First-principles data

crystal	symmetry	case	theory	remark	result
Cd8La2LiZn	Pmm2	-	PET-OMAD-S (machine-learned potential)	doubtful: the cell and its end members may not have kept one structure	alloy formation enthalpy from the Pmma parent compounds Cd4LaZn and Cd4LaLi -0.873 meV per atom
GaAl3P3Sb	Cm	-	DFT (r2SCAN)	-	computed band gap 0.2 eV
Sr2Pd2In3(001) slab	C2/m	slab thickness = 20.9 Å	rMS-RPBEl	-	D(E) averaged from about 0.2 eV below to about 0.2 eV above E_F 0.502 states/eV per atom
Ga2AlInP3As	Cm	-	DFT (r2SCAN)	-	bulk modulus 79 GPa
Sr2IrNiO6	I4/m	-	DFT (PBEsol)	-	magnetic moment per atom 0.5 μB/atom
CdIn4As4Se(11-20) slab	R3m	slab thickness = 4.3 Å	DFT-LDA	-	CBM depth below vacuum 3.9 eV
Au3Ag3In2(11-20) slab	P3m1	slab thickness = 4.4 Å	DFT (PBEsol)	-	surface energy 0.9 J m-2
NbGa	I41/amd	-	DFT (PBEsol)	-	heat of formation -0.4 eV/atom